According to DD-r²SCAN, hafnium-site boron in monoclinic HfO2 (spin magnetic moments of 1 and 0 μB in charge states 0 and -1, respectively) (remark: it has rearranged away from the named sites; from an extrapolated curve; such values missed their lab check) has a Franck–Condon shift d_FC in charge state 0, from the geometry of charge state -1 of 1.26 eV and a S (q = 0, from the q = -1 geometry) of 37.